First-principles data

Zn$_6$SeTe$_5$ (P3m1) by DFT-r2SCAN -> enthalpy of formation -0.59 eV/atom